1. a Ga vacancy near the interface of Al2O3 on Ga-terminated GaAs(001), 0.1 Å into the GaAs from interface 1, the upper cation-terminated (001) face of GaAs against Al2O3, at a site bonded to 2 As + 3 O: r²SCAN (remark: one site in one model; includes a wider rearrangement of the stack; not converged with the cell's size; the same calculation in HSE06 missed its lab check) E(-1/-3) − EV, with EV of GaAs 0.48 eV